DFT results

At the r²SCAN level, EuCo9Si2 (space group I41/amd, tetragonal) shows a total magnetic moment per atom of 0.49 μ_B/atom.
At the HSE06+D3 level, ilmenite-type magnesium metagermanate shows a total magnetic moment per atom of 0.00 μ_B/atom.
According to r²SCAN, PrGaC (space group C2/m) (remark: 4f moments left out) has a total magnetic moment per atom of 0.00 μ_B/atom.
According to r²SCAN, Sc6ZnTe2 (space group P-62m, hexagonal) has a total magnetic moment per atom of 0.00 μ_B/atom.
At the r²SCAN level, chlormanganokalite (potassium hexachloromanganate(II)) (remark: the magnetic order is undecided) shows a total magnetic moment per atom of 0.00 μ_B/atom.
At the r²SCAN+rVV10 level, Heusler TbCu2In (remark: 4f moments left out) shows a total magnetic moment per atom of 0.00 μ_B/atom.
At the r²SCAN level, Mn2Ir (space group Cmcm, orthorhombic) shows a total magnetic moment per atom of 0.00 μ_B/atom.
At the r²SCAN level, SrSi6N8 (space group Imm2, orthorhombic) shows a total magnetic moment per atom of 0.00 μ_B/atom.
According to r²SCAN, CaAgVO4 (space group Pnma, orthorhombic) has a total magnetic moment per atom of 0.00 μ_B/atom.
At the r²SCAN level, Ba2LuNbO6 (space group Fm-3m) shows a total magnetic moment per atom of 0.00 μ_B/atom.
According to HSE, Mg4Mo2O9 (space group P-3c1) has a total magnetic moment per atom of 0.00 μ_B/atom.
According to r²SCAN, Mg2SnSiN4 (space group Pmn21, orthorhombic) has a total magnetic moment per atom of 0.00 μ_B/atom.
According to r²SCAN, Mg4Nb2O9 (space group P-3c1, trigonal) has a total magnetic moment per atom of 0.00 μ_B/atom.
According to r²SCAN+U, PdV2O6 (space group C2/c, monoclinic) has a total magnetic moment per atom of 0.00 μ_B/atom.
According to r²SCAN+rVV10, Tm2C2Te (space group C2/m, monoclinic) (remark: 4f moments left out) has a total magnetic moment per atom of 0.00 μ_B/atom.
According to r²SCAN, Ca10(PO4)6Se (space group P-3) has a total magnetic moment per atom of 0.00 μ_B/atom.
At the r²SCAN level, HfFe4P2 (space group P42/mnm) shows a total magnetic moment per atom of 1.31 μ_B/atom.
At the rev-vdW-DF2 level, Ge2Se3 (space group P-3m1) shows a total magnetic moment per atom of 0.00 μ_B/atom.
At the r²SCAN level, α-scandium oxyhydroxide (space group Pnma, orthorhombic) shows a total magnetic moment per atom of 0.00 μ_B/atom.
At the r²SCAN+U level, MgNi3B4O10 (space group P1) shows a total magnetic moment per atom of 0.00 μ_B/atom.
According to r²SCAN+rVV10, PtSi3P2 (space group P1, triclinic) has a total magnetic moment per atom of 0.00 μ_B/atom.
According to r²SCAN, SrCa3Hf4O12 (space group Pm, monoclinic) has a total magnetic moment per atom of 0.00 μ_B/atom.
According to HSE, Ba8Zr3Sb4O24 (space group I4/mmm) has a total magnetic moment per atom of 0.00 μ_B/atom.
According to r²SCAN, Pd5P (space group C2/m, monoclinic) has a total magnetic moment per atom of 0.00 μ_B/atom.